Calculated properties

## CaF2 [P42/mnm]
r2SCAN+D3(BJ) results
remark: doubtful: it includes the strain energy of another functional's geometry
total energy relative to the CaF₂-type structure: 98.01 meV/atom

## BaF2 [P-62m]
PET-MAD-S 1.6 (machine-learned potential) results
total energy relative to the CaF₂-type structure: 25.96 meV/atom

## SrF2 [P42/mnm]
optB88-vdW results
remark: doubtful: it includes the strain energy of another functional's geometry
total energy relative to the CaF₂-type structure: 131.8 meV/atom